Calculations on Co7Zr4Ge6 [Im-3m] with rMS-RPBEl yield an electronic density of states near the Fermi level (within about 0.4 eV) of 0.549 states/eV per atom.